First-principles data

crystal & system & functional & remark & C Bader charge (ground state) [e] & Bader charge on core-ionised C, counting the hole's positive charge [e] & increase in the adsorbate's Bader electron population with the core hole (an overestimate of the charge transfer) & peak-to-peak variation of the initial-state carbon 1s shift among like atoms [eV] \\
\hline
α-cristobalite-type SiO₂(101) with 4.9 CH₃/nm² attached to surface silicon atoms & C atom (in C4H12N2Sn, which has no bond to the surface; bonded to 3 H and N; one of 4 alike) of reacted Sn(NMe2)4 (split into C7H21N3Sn (with CH3 from the slab, with no bond to the surface) and C2H6N (on Si)), coverage 0.61 per nm² & r2SCAN on r2SCAN+rVV10 geometries & other products may be lower & 0.40 & -0.75 & 0.10 & 0.16 \\